Simulation summary

At the rev-vdW-DF2 on r²SCAN+rVV10 geometries level, one Mo atom on an ideal, vacancy-free GaSe ML membrane (freestanding) (remark: the same calculation in r2SCAN+rVV10 missed its lab check; the top is a crossing of two electronic states) shows a transition-state energy for penetration relative to the free atom of -0.66 eV.
At the B2GP-PLYP-D3(BJ)//ωB97X-D3(BJ) level, gaseous MoSCl3 (name: trichlorosulfidomolybdenum) (remark: not checked against measurements; spin-contaminated) shows a vertical electron detachment energy of the anion of 3.25 eV.
According to LAK with a full core hole on r²SCAN geometries, an O atom (neighbours Zn at 1.92 Å (which has 4 O), Ga at 1.94 Å (5 O), In at 2.19 Å (5 O), In at 2.35 Å (6 O); 3.21 Å from the defect) at an O vacancy (charge +2; the missing O was bonded to 1 Ga and 2 Zn; nearest metals Zn at 2.4 Å, Ga at 2.5 Å, Zn at 2.7 Å, Zn at 3.0 Å and Zn at 3.4 Å) in amorphous In-Ga-Zn oxide (In:Ga:Zn = 5:1:3) (remark: such values missed their lab check; a learned potential made the glass; includes a lasting rearrangement of the glass) has an O K-edge XAS onset shift vs. the same atom in the defect-free structure of -0.58 eV and a centre-of-gravity shift of the O K-edge absorption spectrum with respect to the same atom in the defect-free cell of 0.34 eV.
At the HSE06 on r²SCAN geometries level, an H atom (neighbours Zn at 1.77 Å (which has 4 O), Zn at 2.02 Å (4 O), In at 2.41 Å (5 O); nearest O at 2.36 and 2.50 Å) at interstitial H (charge 0; as H on metal; nearest metals Zn at 1.8 Å, Zn at 2.0 Å, In at 2.4 Å, Zn at 2.6 Å and In at 3.0 Å) in amorphous indium gallium zinc oxide with an atomic ratio of In:Ga:Zn = 1:1:4 (remark: a learned potential made the glass; the structure isn't a minimum in HSE06; this form is never the stable one in HSE06) shows a ¹H isotropic hyperfine parameter a of 705 MHz, a principal ¹H hyperfine coupling constant of least magnitude of 703 MHz, a ¹H hyperfine interaction along the principal axis of second-strongest coupling of 705 MHz and a ¹H hyperfine coupling tensor principal component (largest in magnitude) of 707 MHz.
According to PBEsol ΔSCF on r²SCAN+rVV10 geometries, an O atom (bonded to C; one of 2 alike) of intact adsorbed CoCp(CO)2 on bare NiSi(010), in the setting Pnma, whose b is the shortest axis (coverage 0.89 per nm²) (remark: its lab check passed, but had no case like this; the thin slab distorts; the surface is metastable, as it has a lower form; partly dissociated, with a bond stretched by over 18%; a bond of the surface opens) has a BE(O 1s) relative to the Fermi edge with single-line experimental calibration of 531.48 eV.
At the r²SCAN+rVV10//rev-vdW-DF2 level, the decomposition of surface-bound CCHCHCHCCHO to surface-bound CCCHCHCCHO and hydrogen adatom on Mo(111) (remark: the same calculation in rev-vdW-DF2 missed its lab check) shows a reaction barrier measured from the adsorbed reactant of 0.24 eV.
At the r²SCAN+rVV10//rev-vdW-DF2 level, the reaction cyclo[CH2CH2CH2CHCHCH]* → chd* + H* on Al-terminated RuAl(100) (chd: 1,3-cyclohexadiene) (remark: the same calculation in rev-vdW-DF2 missed its lab check) shows a reaction barrier measured from the adsorbed reactant of 1.22 eV.
At the r²SCAN + spin-orbit coupling + Boltzmann transport with a constant relaxation time level, rhombohedral MgIr3Si7 in No. 167 (r2SCAN structure) (remark: the same calculation in r2SCAN missed its lab check on Hall coefficients for a constant mean free path) shows an ordinary low-field Hall coefficient RH for B ∥ a at 295 K (negative for electrons) of 7.22 ×10⁻¹⁰ m³/C, a 295 K low-field ordinary Hall coefficient (B along c, electrons negative, holes positive) of 9.86 ×10⁻¹⁰ m³/C and an orientation-averaged normal Hall coefficient at 295 K (low field, negative for n-type conduction) of 8.10 ×10⁻¹⁰ m³/C.
At the r²SCAN on r²SCAN+rVV10 geometries level, a C atom (in C4F3; bonded to F and C, and to 3 W of the surface) of reacted hexafluorobutadiene (split into 3 × F (on W) and C4F3 (on W)) on bare W(110) (coverage 0.88 per nm²) (remark: other products may be lower) shows a C Bader charge (ground state) of 0.05 e, a C Bader charge (core-hole state, incl. hole charge) of -0.60 e and an adsorbate Bader electron gain in the core-hole state (overstates charge transfer) of 0.97.
According to PBEsol ΔSCF on r²SCAN+rVV10 geometries, a C atom (bonded to 3 H and C) of intact adsorbed EtCOOH on adsorbate-free Cu(111) (coverage 1.14 per nm²) (remark: its lab check passed, but had no case like this; the hole is probably overscreened in this small cell; a charge-transfer final state, so the main line may lie higher) has a BE(C 1s) relative to the Fermi edge with single-line experimental calibration of 285.82 eV.
At the r²SCAN+rVV10 level, (cyclopentadienyl)trimethoxohafnium adsorbed on bare TiN(100) (1.16 nm² cell) (remark: crowded by its periodic images) shows a nearest-neighbour distance from the molecule's Hf to surface N of 2.12 angstrom, a nearest-neighbour distance from the molecule's O to surface Ti of 2.06 angstrom, a maximum fractional increase in the molecule's Hf-O bond length upon adsorption of 10 % and a Bader charge of the adsorbate of -0.47 e.
According to r2SCAN, the γ-line for a rigid shift of 1/6[11-2] on the (111) plane of cubic iridium in No. 225 (under 3% compressive strain along the plane's normal, counting the work against that constant stress) (remark: not checked against measurements) has an unstable stacking-fault energy, relaxed only along the normal of 890 mJ/m², a fraction of the full slip at which the generalized stacking fault energy peaks, relaxed only along the normal of 0.56, a τ_max (relaxed only along the normal) of 16.15 GPa and a γ-surface energy at the full slip vector, atoms relaxed only perpendicular to the slip plane of 437 mJ/m².